Simulation summary

[r2SCAN+D3(BJ)] Ca₅MgS₆ in C2/m, no. 12 (remark: doubtful): electron band mass = 0.43 m0
[LDA (VWN)] NbPt2 in Immm: DOS within ~0.2 eV of E_F = 0.555 states/eV per atom, Fermi-surface average of v_F = 6.105 10⁵ m/s
[PBEsol] Pd₁₃Si₂ in P1̄, no. 2, substitutional bismuth impurity at the silicon site, substituted fraction x = 1/4: substitutional energy = 1.8 eV
[PBEsol] Cr2TaNbC4 in R-3m, (11-20) surface, 7.7 Å film: net magnetic moment μ = 0.1 Bohr magnetons per atom
[HSE06] Ag₂CdSnS₃Se in Cm, no. 8, substitutional chlorine impurity at the sulfur site (site 1 of 2), dopant: Cl, 16.7%: calculated highest occupied to lowest unoccupied eigenvalue gap = 0.000 eV
[r2SCAN] MnCo₅(110) surface in P4/mmm, no. 123, 6.9 Å thick film: net magnetic moment μ = 2.2 Bohr magnetons per atom
[PBEsol+DMFT] ScNb₂B₆ in P6/mmm, no. 191: largest long-lived d-shell local moment in the paramagnetic state = 0.077 μ_B, maximum instantaneous local moment of a d shell = 1.674 μ_B, effective mass enhancement = 1.049
[r2SCAN] SrBiO₂Cl in P2₁/m, no. 11: electron band mass = 0.86 m0
[LAK] Mg₃S₂Se(010) surface in Cc, no. 9, 6.1 Å thick film (remark: doubtful: it includes the strain energy of another functional's geometry): γ_surf = 0.7 J m-2
[PBEsol] Ag₂InGaSeTe₃ in P1, no. 1 (remark: doubtful: the gap is so narrow that the bands may be crossed or inverted): calculated bandgap energy = 0.1 eV
[optB88-vdW] KRhTe₂ in P3̄m1, no. 164, substitutional iridium impurity at the rhodium site, substituted fraction x = 1/9: calculated max. energy gap near E_F = 0.531 eV, calculated highest occupied to lowest unoccupied eigenvalue gap = 0.531 eV
[PBEsol] Ti3TaRu4 in P4/mmm, (110) surface, 4.3 Å film (remark: doubtful): DOS within ~0.2 eV of E_F = 0.692 states/eV per atom